Computed values

triclinic NiK4Sb2S8 (space group P-1) | r2SCAN+rVV10 | conduction-band effective mass 1.41 m₀
orthorhombic Al3GaP2As2 (space group Amm2), at p = 6 GPa | TM (remark: doubtful: the cell isn't fully relaxed) | V/N 20.1 Å^3/atom
rhombohedral scandium indium gallium nitride ScIn3GaN5 (space group R3m), -2.25% (0001) biaxial strain | r2SCAN meta-GGA | softest optical mode frequency at q = 0 (negative if unstable) 48.19 cm-1
hexagonal francium lutetium telluride FrLuTe2 (space group P63/mmc) | HSE06 hybrid DFT | V/N 39.3 Å^3/atom
triclinic AuPSe4 (space group P-1) | r2SCAN+D3(BJ) | V/N 28.6 Å^3/atom
TaNbTi (space group Imma) | HSE06 hybrid DFT (remark: without LO-TO splitting) | maximum zone-center phonon frequency (no LO-TO splitting) 353 cm-1
Mg5TiAl2 (space group C222) | DFT (PBEsol) | softest optical mode frequency at q = 0 (negative if unstable) 108.0 cm-1
orthorhombic CdSbP (space group I212121) | r2SCAN meta-GGA | heat of formation -0.07 eV per atom
rhombohedral platinum nickel germanide PtNi2Ge4 (space group R-3m) | DFT (PBEsol) | density of states N(E) averaged over approximately EF ± 0.2 eV 0.341 states/eV per atom | G_VRH 53.72 GPa | VRH-averaged elastic modulus E 143.0 GPa | C11 198.8 GPa | C12 126.4 GPa | C13 84.88 GPa
rhombohedral mercury cadmium sulfide Hg3Cd5S8 (space group R3m) | PET-MAD-S 1.6 (machine-learned potential) | V/N 25.7 Å^3/atom
triclinic Tl3YLa2S3TeSe2 (space group P1) | MACE-MPA-0 (machine-learned potential) | G_VRH 15.48 GPa | VRH-averaged elastic modulus E 40.13 GPa | highest phonon frequency at q = 0 for the cell used in the calculation 222.7 cm-1 | enthalpy of mixing ΔH_mix from the Cm end members La3Tl3S3TeSe2 and Y3Tl3S3TeSe2 2.404 meV per atom | polycrystalline Poisson's ratio ν (Hill average) 0.296 | longitudinal sound velocity vl (polycrystalline) 2.987 km/s
hexagonal ZrPtGa intermetallic (space group P63/mmc) | DFT-LDA (remark: without LO-TO splitting) | maximum zone-center phonon frequency (no LO-TO splitting) 269 cm-1
AlTe (space group R-3m) | vdW-DF2 (remark: without LO-TO splitting) | maximum zone-center phonon frequency (no LO-TO splitting) 417 cm-1
PbGe3Si (space group Imm2), +3% uniaxial strain along [010] | mBEEF | density of states N(E) averaged over approximately EF ± 0.2 eV 0.070 states/eV per atom
triclinic strontium calcium ruthenium nitride Sr3CaRuN4 (space group P1) | DFT (PBEsol) | V/N 17.3 Å^3/atom
orthorhombic BiFe2SbO8 (space group Immm) | r2SCAN meta-GGA (remark: not the ground state) | heat of formation -1.37 eV per atom
hexagonal Sc2Pb intermetallic (space group P63/mmc) | r2SCAN meta-GGA | V/N 23.4 Å^3/atom
orthorhombic W2SiGe (space group Pmmm), at the lattice parameters of Ti2SiGe | HSE06 hybrid DFT (remark: without LO-TO splitting) | maximum zone-center phonon frequency (no LO-TO splitting) 303 cm-1
tetragonal Al4P2AsSb (space group I-42m) | r2SCAN+rVV10 | directionally averaged hole effective mass (harmonic mean) 0.292 m₀
tetragonal Ti2Ni intermetallic (space group I4/mcm), at the lattice parameters of Hf2Ni | HSE12s | softest optical mode frequency at q = 0 (negative if unstable) 13.17 cm-1
trigonal gallium aluminum arsenide Ga2AlAs3 (space group P3m1), +3.6% (0001) biaxial strain | PET-OMat-S (machine-learned potential) (remark: without LO-TO splitting) | maximum zone-center phonon frequency (no LO-TO splitting) 347 cm-1
orthorhombic rubidium potassium gold arsenide RbKAuAs (space group Ama2), at p = 1.5 GPa | DFT (PBEsol) (remark: doubtful) | static relative permittivity 12.2
Mo2IrSi3 (space group P4/mmm), +1% biaxial strain in the (110) plane | HSE06 hybrid DFT | density of states N(E) averaged over approximately EF ± 0.2 eV 0.511 states/eV per atom | E(ε) − E(0) 2.364 meV per atom | mean biaxial stress (tension positive) 2.746 GPa
trigonal Pt2Mo2Se7Te (space group P3m1) | r2SCAN+rVV10 (remark: doubtful: a missing or small moment may come from starting with too little spin, or none) | V/N 22.2 Å^3/atom